DFT results

| Formula | Space group | Functional | Ps [μC cm⁻²] |
|---|---|---|---|
| K2TiSe3 | Cmc21 | r²SCAN, at 0 K, by one route | 1.8 |